Simulation summary

HSE gives Au at the Ni position (Au_Ni) (site 1 of 2) in triclinic Zr2Ni2P3 (P-1, No. 2) (site fraction 1/8) a density of states within about 0.4 eV of the Fermi level of 0.293 states/eV per atom.